Calculated properties

Q: What does GGA-PBEsol give for BaMnPAs (No. 139) (+0.8% biaxial strain in the (110) plane) (remark: doubtful)?
A: The mean density of states in a window of roughly ±0.2 eV centred on EF is 0.399 states/eV per atom and the strain energy Es is 1.159 meV/atom.

Task: estimate the PET-OMat-S (machine-learned potential) result for TiW (Cmmm) (+2% biaxial strain in the (001) plane) (remark: without LO-TO splitting).
Answer: highest optical phonon frequency at Γ 215 1/cm

Q: What does GGA-PBEsol give for Cu3Ge (P-6m2) (+1.5% biaxial strain in the (0001) plane)?
A: The a-axis length is 2.731 angstrom, the c lattice constant is 8.093 angstrom, the ρ_calc is 8.362 g cm⁻³, the average nearest-neighbor distance is 2.543 angstrom, the shortest bond length from Cu to its first coordination sphere is 2.521 angstrom and the longest Cu bond length in the first coordination shell is 2.731 angstrom.

Q: What does GGA-PBEsol give for NbCu (No. 166)?
A: The mean density of states in a window of roughly ±0.2 eV centred on EF is 0.845 states/eV per atom and the average band velocity magnitude at EF is 5.376 10⁵ m/s.